Computed values

La6AgGa5 (Immm) was studied in DFT-r2SCAN, where its CIE 1976 lightness equals 82, its CIELAB a* (+ red, − green) equals -2, its CIELAB yellow-blue coordinate b* equals 2 and its CIE 1976 a,b chroma equals 3.

Ba2Pt5Ag5 (Pmmm) was studied in DFT-r2SCAN, where its absorption cross section per unit volume of a small sphere in water from 400 to 700 nm equals 16 μm²/μm³ and its absorption cross section per unit volume of a small sphere in water from 700 to 1350 nm equals 4.3 μm²/μm³.

Sr3GaHO4 (I4/mcm) was studied in DFT-r2SCAN, where its NN Ga–O separation equals 1.85 Å, its NN Sr–O separation equals 2.42 Å and its NN Sr–H separation equals 2.52 Å.

Within DFT-r2SCAN, V2Pd5Pt4 (P2/m) is found to have a net spin moment of 0.00 μB/atom.

Y10Sn3As3 (P-62m) was studied in DFT-r2SCAN, where its B0 equals 71 GPa.

Within DFT-r2SCAN, Mn2Ir5GeB2 (P4/mbm) is found to have an E_form of -0.43 eV atom⁻¹.

Within r2SCAN shifted to the HSE06 gap, RbNa2PO4 (I-42m) is found to have a direct absorption edge (α = 1 μm⁻¹) of 7.24 eV, a theoretical onset energy in excess of the band gap Eg of 1.22 eV, a direct absorption edge (α = 10 μm⁻¹) of 7.76 eV, a 589 nm absorption coefficient due to k-conserving transitions of 0.00 per μm and an ideal PCE at 0.5 μm absorber thickness (direct transitions only) of 0.0 %.

Hf5VSi4 (P4/m) was studied in DFT-r2SCAN, where its ρλ along the worst axis equals 33.6 ×10⁻¹⁶ Ω m².

Within DFT-r2SCAN, Li2Cu3SbO8 (R-3) is found to have an energy separation ΔE to the next valence band of 0.01 eV.

Within r2SCAN+rVV10, ordered Ga0.75Al0.25Sb (P-43m) is found to have a gallium electric field gradient (Vzz) of 0.018 ×10²¹ V/m², an EFG asymmetry parameter η at the Ga site of 0.00, a Ga quadrupolar coupling constant CQ (absolute value) of 0.075 MHz, a highest ν_NQR(Ga) of 0.037 MHz, an aluminum electric field gradient (Vzz) of 0.00 ×10²¹ V/m² and an antimony electric field gradient (Vzz) of -6.44 ×10²¹ V/m².

BaLaInO4 (P21/c) was studied in DFT-r2SCAN, where its electron effective mass mn* (density of states) equals 0.41 m_0, its CB effective density of states at 300 K equals 6.5e+18 per cm³, its energy of the next conduction band above the lowest one equals 0.69 eV, its hole eff. mass equals 1.8 m_0, its mdh* equals 2.4 m_0 and its effective density of states in the valence band at 300 K equals 9.2e+19 per cm³.

Within r2SCAN+rVV10, Sr2N (R-3m) is found to have a 11 component of the elastic stiffness tensor in Voigt notation of 76.3 GPa, a 12 component of the elastic stiffness tensor in Voigt notation of 23.1 GPa, a 13 component of the elastic stiffness tensor in Voigt notation of 4.6 GPa, a 33 component of the elastic stiffness tensor in Voigt notation of 48.3 GPa, a 44 component of the elastic stiffness tensor in Voigt notation of 2.3 GPa and a 14 component of the elastic stiffness tensor in Voigt notation of -1.0 GPa.